DFT results

At the r2SCAN+rVV10 level, P42/nmc tetragonal ZrO2, Mg on 3.12% of cation sites, compensating O vacancies on 1.56% of O sites (clamped to the polar phase's (111) plane at -1% biaxial strain, in its own lowest orientation, one quasi-random Zr31MgO63 cell) shows a mean Born dynamical charge of Mg of 2.32 e, a mean Born dynamical charge of Zr of 5.41 e and a mean Born dynamical charge of O of -2.70 e.
According to r2SCAN+rVV10, tin cluster (n = 4) on a bare TiN(100) substrate (lowest flat-lying form) has a closest Sn···Sn contact within the cluster of 3.06 Å, a shortest bond length to surface N of 2.31 Å, a sum of the Bader charges of the cluster atoms of 0.13 e, a cluster net spin magnetic moment from Hirshfeld analysis of 0.0 μ_B and an adhesion energy of the cluster to the support, without cluster relaxation energy (positive = attractive) of 5.54 eV.
At the HSE06 hybrid DFT level, a native N interstitial in beta-Si3N4 (P6_3/m) (charge +2, spin 1/2, about Cs symmetry, nucleus: N with 3 Si at 1.68 to 1.76 Å, 3.35 Å from the atom with the most spin, mean of 2 alike) shows a p contribution to the site's PAW-sphere spin magnetisation of 0.017 electrons.
At the r2SCAN+rVV10//rev-vdW-DF2 level, the Langmuir–Hinshelwood step CuI(ad) + Al(CH3CH(CH2)CH3)2(ad) → Cu(ad) + Al(CH3CH(CH2)CH3)2I(ad) on Al-terminated θ-CuAl2(001) (remark: the same calculation in rev-vdW-DF2 missed its lab check; the barrier may be too low, as DFT didn't follow the whole path) shows an Ea relative to separately adsorbed reactants of 0.84 eV.